Calculated properties

When the coherent twin boundary on (111) in GaSb in F-43m (a rotation twin) is calculated with HSE06 on r2SCAN geometries (remark: not checked against measurements), the fault energy per unit area is 20.4 mJ/m².
When the reaction H2(g) + Cl* → H* + HCl(g) (exchange with a surface group; the molecule's H atom bonds to the surface group's Cl atom, and the rest of the molecule stays on the surface) at a surface Ga atom on otherwise clean GaAs(001)-c(4×4)α (a neighbouring As bears H, the dimer is the middle one of its block, 1.28 nm² cell) is calculated with transition-state theory on HSE06-D3(BJ)//r2SCAN+rVV10 (remark: not checked against measurements), the log10 of the rate in s⁻¹ per unoccupied site for gas-phase reactant at 1 Torr crossing the barrier at 400 °C is -6.8, the log10 of the rate in s⁻¹ per unoccupied site for gas-phase reactant at 1 Torr crossing the barrier at 550 °C is -4.8 and the log10 of the rate in s⁻¹ per unoccupied site for gas-phase reactant at 1 Torr crossing the barrier at 700 °C is -3.3.
When cubic nickel monoaluminide (NiAl) in No. 221 (under a constant hydrostatic pressure of 4 GPa, in shear on (110) along [001], other stresses relaxed, stress and strain counted from the hydrostatic state) is calculated with DFT-r2SCAN (remark: past the first instability in r2SCAN), the d(Ni–Al) of the most stretched bond at shear strain γ = 21% is 2.784 Å, the d(Ni–Al) of the most stretched bond at shear strain γ = 24.5% is 2.847 Å, the d(Ni–Al) of the most stretched bond at shear strain γ = 28% is 2.910 Å and the d(Ni–Al) of the most stretched bond at shear strain γ = 31.5% is 2.973 Å.
When wurtzite AlN with 8.33% Mg and 8.33% Hf on the cation sublattice ((0001) film at -2% biaxial strain, one quasi-random Al40Mg4Hf4N48 cell, uniform polarization reversal through the layered hexagonal structure) is calculated with HSE06 on r2SCAN+rVV10 geometries (remark: not checked against measurements), the polarization reversal barrier is 473.0 meV per formula unit.
When a Zn atom (with a share of the trapped electrons; neighbours O at 1.92, 2.08 and 2.21 Å; nearest metal Ga at 2.47 Å; 2.64 Å from the defect) at interstitial H (charge -1; as a hydroxyl; nearest metals Ga at 2.3 Å, Zn at 2.6 Å, In at 2.7 Å, Ga at 2.8 Å and In at 2.8 Å) in amorphous phase of In-Ga-Zn-O with 3:1:2 cation stoichiometry is calculated with HSE06 ΔSCF on r2SCAN geometries (remark: not checked against measurements; a learned potential made the glass; it may ionize in a larger cell; metals trap two of the electrons, and in HSE06 such forms are almost never as stable as charge +1; without the cell's charged background, about 0.2 eV higher per unit of positive charge), the ΔEB(Zn 2p) with respect to the pristine-film Zn average is -0.27 eV.
We ran optB86b-vdW on r2SCAN geometries on magnesium diffusion by exchange with a vacancy in cubic AlIr in No. 221 (on Ir's site, paired with a vacancy of Ir) (remark: not checked against measurements; an upper bound; activation energies built on it missed their lab check) and found that its migration energy for three-dimensional diffusion is 4.61 eV and its maximum saddle-point energy of the dopant-moving jumps, with the lowest dopant–vacancy pair as zero is 1.43 eV.
We ran r2SCAN with HSE06 band edges on a molybdenum-for-zinc substitution (MoZn) in orthorhombic ordered Mg0.5Zn0.5O in No. 26 (an ordered alloy, with the pure elements as reservoirs) (remark: an unsure finite-size correction; not checked against measurements) and found that its E_form (EF at midgap) is 0.12 eV and its defect charge state q (EF at midgap) is 2 e.
We ran PBEsol ΔSCF on r2SCAN+rVV10 geometries on a C atom (bonded to 3 H and N; one of 4 alike) of intact adsorbed SiMe2(NMe2)2 on clean h-La2O3(0001) surface (coverage 0.83 per nm²) (remark: its lab check passed, but had no case like this; a little less sure, as it converged slowly) and found that its EB(C 1s) (adsorbate-free surface E_vac = 0, calibrated to one experimental line) is 289.72 eV.
When cubic ZnCu in No. 221 (in tension along [111], other stresses relaxed) is calculated with DFT-PBEsol (remark: not checked against measurements; in r2SCAN an instability sets in before the peak), the engineering tensile strain at peak stress is 17.5 %.
We ran HSE06 on r2SCAN geometries on an O atom (bonded to 2 In and 1 Zn; to 1 In, 1 Ga and 1 Zn without the defect; 2.72 Å from the defect) at an O vacancy holding two H (charge 0; as two H on metals; the missing O was bonded to 2 In and 2 Ga; nearest metals Ga at 1.6 Å, Ga at 1.9 Å, In at 2.9 Å, In at 3.4 Å and In at 3.5 Å) in amorphous phase of In-Ga-Zn-O with 3:2:1 cation stoichiometry (remark: such values missed their lab check; a learned potential made the glass; includes a lasting rearrangement of the glass) and found that its ¹⁷O QCC (C_Q) is -5.01 MHz.
We ran harmonic transition-state theory on rev-vdW-DF2 on H2* → 2 H* on (CH3)3CN-precovered Mo(321) (3.0 (CH3)3CN/nm²) (1.67 nm² cell) (remark: this method missed its lab check on clean surfaces' barriers; the layer has a lower arrangement that the search missed; the layer rearranges into a higher form than its reference, and a lower one may exist; the search may have missed a lower arrangement of the layer) and found that its log10(k_rev/s⁻¹) at 300 °C, per site at unit coverages is 0.2 and its log10 of the unblocked reaction probability per gas-surface encounter at 300 °C (no blocking by the layer) is -0.5.
When a beryllium–nitrogen defect pair (BeB–NB) in h-boron nitride in No. 194 (at the measured lattice, charge 0, spin 1/2, about Cs symmetry, nucleus: B with 3 N at 1.43 to 1.48 Å, 2.47 Å from the atom with the most spin) is calculated with DFT-HSE06 (remark: in a test radical the isotropic part was over 25% off the all-electron value), the A(¹¹B) principal value (smallest in magnitude) is -1.66 MHz, the middle ¹¹B hyperfine tensor eigenvalue (ordered by magnitude) is -3.48 MHz, the largest-magnitude principal value of A(¹¹B) is -4.02 MHz and the core spin-polarisation contribution to the ¹¹B Fermi contact term is -0.23 MHz.
When a strontium–hydrogen defect pair (Sr_Hf–H_i) in ordered Hf0.5Zr0.5O2 in No. 7 (polar orthorhombic phase, Hf and Zr in alternate (001) planes, charge 0, spin 1/2, about C1 symmetry, nucleus: O with 1 O at 2.08 Å, 1 Hf at 2.09 Å, 1 Zr at 2.10 Å and 1 Sr at 2.32 Å, with the most spin) is calculated with PBEsol on HSE06 geometries (remark: this charge is never the stable one), the isotropic ¹⁷O hyperfine constant A_iso is -37.1 MHz, the electron–nuclear dipolar coupling constant T for ¹⁷O (A∥ = A_iso + 2T) is -78.7 MHz, the ¹⁷O nuclear quadrupole coupling e²Qq/h is -7.56 MHz and the local spin population from Voronoi analysis is 0.500 electrons.
We ran HSE06 on r2SCAN geometries on InAlP2 (P-4m2) with Mg on 6.25% of the Al sites (6.8×10²⁰ cm⁻³) (ordered alloy, periodic array of neutral dopants, at the undoped r2SCAN lattice, no spin-orbit coupling) (remark: not checked against measurements) and found that its ratio of free-hole concentration to dopant concentration is 1 and its theoretical host Eg without dopants is 2.267 eV.
We ran DFT-PBEsol on the band of the Hf-O stretch of OH bonded to Hf and In (mixed with the symmetric In-C stretch of CH3 bonded to In; In-O stretch of OH bonded to Hf and In; one mode per cell) at the reacting site after the step O-H* + InMe3 → O-InMe2* + CH4 on hydroxylated monoclinic HfO2(-111), with 2.3 terminal OH and 2.3 bridging OH per nm² (1.3 nm² cell) (remark: such values missed their lab check in r2SCAN+rVV10; another conformer than in r2SCAN+rVV10; noisy force constants; the product may have lower forms; less sure, as it couples to atoms that were held) and found that its ν̃_harm is 480 cm^-1.
When Al3Sc in Pm-3m (L12 structure, in shear on (001) along [110], other stresses relaxed) is calculated with RPBE (remark: past the first instability in r2SCAN), the true (Cauchy) shear stress when sheared by 24.5% is 10.3 GPa, the true (Cauchy) shear stress when sheared by 28% is 10.6 GPa, the true (Cauchy) shear stress when sheared by 31.5% is 10.4 GPa and the true (Cauchy) shear stress when sheared by 35% is 9.57 GPa.
When a Ga atom (neighbours O at 1.83, 1.85, 1.89 and 1.97 Å; nearest metal Ga at 2.99 Å; 4.15 Å from the defect) at an O vacancy holding one H (charge 0; as H on metal; the missing O was bonded to 1 In and 2 Ga; nearest metals Ga at 1.9 Å, In at 2.2 Å, Ga at 2.3 Å, Ga at 3.1 Å and Ga at 3.5 Å) in amorphous InGaO_x (In/Ga = 1/5) is calculated with LAK on r2SCAN geometries (remark: not checked against measurements; a learned potential made the glass; the isotropic part lacks core polarization; this form is never the stable one in HSE06), the ⁶⁹Ga isotropic hyperfine coupling constant is 442 MHz, the gallium-69 principal hyperfine value of least magnitude is 418 MHz, the intermediate-magnitude principal component of the gallium-69 hyperfine interaction is 419 MHz and the ⁶⁹Ga hyperfine principal value (largest in magnitude) is 490 MHz.
When Ru(dmbd)(CO)3 adsorbed on Ru(10-15) precovered with 5.9 CO per nm² (1.69 nm² cell, dmbd: 2,3-dimethylbutadiene) is calculated with r2SCAN+rVV10//rev-vdW-DF2 (remark: the same calculation in rev-vdW-DF2 missed its lab check on clean surfaces; it may split as it lands), the adsorption energy relative to that on the clean surface (positive = destabilized) is 0.40 eV.
We ran r2SCAN+rVV10 on the reaction Ta-O-H* + GaMe3 → Ta-O-GaMe2* + CH4 (next cycle's ligand exchange; following O-H* + TaCl5 → O-TaCl4* + HCl and then O-TaCl4* + H2O → O-TaCl3(OH)* + HCl and then O-TaCl3(OH)* + H2O → O-TaCl2(OH)2* + HCl and then O-TaCl2(OH)2* + H2O → O-TaCl(OH)3* + HCl and then O-TaCl(OH)3* + H2O → O-Ta(OH)4* + HCl; the grafted Ta is bonded to one O and one OH of the surface) on (101)-oriented alpha-cristobalite SiO2 with a silanol number of 4.9 OH/nm2 (all single silanols) (1.63 nm² cell) (remark: other bonds change too) and found that its ZPE contribution to Ea (from the adsorbed state) is -0.08 eV, its vibrational zero-point contribution to the saddle-point energy relative to the reactants at infinite separation is -0.02 eV and its ZPE correction to the reaction energy from separated reactants to separated products is 0.06 eV.
We ran r2SCAN on r2SCAN+rVV10 geometries on a surface O atom (bonded to Si, and to Al of the adsorbate; accepting an H bond from N; 0.1 Å below the adsorbate-free surface's top heavy atom) beside intact adsorbed AlMe2Cl on β-Si3N4(0001) surface with 6.0 OH and 6.0 NH groups per nm² (coverage 0.67 per nm²) (remark: the surface is metastable, as it has a lower form; a bond of the surface opens) and found that its ground-state partial charge on O from Bader analysis is -1.62 e and its q_Bader(O) with the core hole (hole charge included) is -0.93 e.
When Al on Y's site next to Hf on Y's site in cubic Y2O3 in Ia-3 (charge 0, spin 1/2, on the Y site with 6 O at a mean 2.28 Å and the Y site with 6 O at a mean 2.28 Å, about C1 symmetry, nucleus: O with 4 Y at 2.23 to 2.31 Å, 4.09 Å from the atom with the most spin) is calculated with DFT-HSE06 (remark: the sign means little, as η is near 1), the ¹⁷O nuclear quadrupole coupling e²Qq/h is -0.90 MHz and the EFG asymmetry parameter η is 0.93.
When an O atom (bonded to 3 In; 3.04 Å from the defect) at an O vacancy (charge +2; the missing O was bonded to 3 In and 1 Zn; nearest metals In at 2.3 Å, Zn at 2.4 Å, In at 2.7 Å, In at 2.8 Å and In at 3.0 Å) in amorphous InZnO_x (In/Zn = 2/1) is calculated with DFT-r2SCAN (remark: such values missed their lab check; a learned potential made the glass; includes a lasting rearrangement of the glass), the ¹⁷O QCC (C_Q) is 5.92 MHz and the EFG asymmetry parameter η is 0.13.
We ran HSE06 ΔSCF on r2SCAN+rVV10 geometries on a surface O atom (bonded to Ga, Zn and In, and to Zr of the adsorbate; 1.9 Å below the adsorbate-free surface's top heavy atom) beside the adsorbed product of the step O-H* + O-ZrCl3* → (O)2ZrCl2* + HCl (earlier: ZrCl4 binds at O-H and loses Cl as HCl) on non-crystalline InGaZnO4 carrying 6.9 OH per nm² of surface (coverage 0.86 per nm²) (remark: its lab check passed, but had no case like this; one small patch, and a learned potential made the glass; the surface is metastable, as it has a lower form; the product may have lower forms) and found that its EB(O 1s) (adsorbate-free surface E_vac = 0, calibrated to one experimental line) is 534.99 eV and its O 1s chemical shift referenced to the substrate's own O 1s line is 0.45 eV.
When a palladium-for-silicon substitution (PdSi) in 4H-silicon carbide (4H polytype, charge -2, spin 1, on the hexagonal site of Si, about C3v symmetry, nucleus: C with 4 Si at 1.87 to 1.91 Å, 4.8 Å from the atom with the most spin, mean of 3 alike) is calculated with DFT-HSE06 (remark: the ground state is unsure), the smallest-magnitude principal value of the ¹³C hyperfine tensor is 1.88 MHz, the ¹³C hyperfine tensor eigenvalue with the second-largest absolute value is 1.97 MHz, the largest-magnitude principal component of the carbon-13 HFC tensor is 3.52 MHz and the core-polarization contribution to the ¹³C isotropic hyperfine coupling constant is -0.38 MHz.